Calculated properties

Crystal; Symmetry; System; Functional; V/N [Å^3/atom]
CuGeF4; C2/c; at 3 GPa; r²SCAN+rVV10; 12.3
AuAsF6; Fm-3m; -; SevenNet-l3i5 (machine-learned potential); 19.4